First-principles data

MgBeSe2 (Pna21)
functional: r2SCAN
density: 3.71 g/cm3
energy of cohesion: 3.81 eV/atom

Cu2ZnGeTeS3 (Cm)
functional: r²SCAN+rVV10
density: 5.03 g/cm3
formation energy ΔE_cp relative to the most competing phases: 50 meV/atom
energy of cohesion: 3.65 eV/atom

(110)-oriented intermetallic EuGa4 surface (I4/mmm)
functional: r2SCAN
specific surface energy: 0.78 J m⁻²

Cd6MnO8 (Fm-3m), (100) surface
functional: r2SCAN
specific surface energy: 0.78 J m⁻²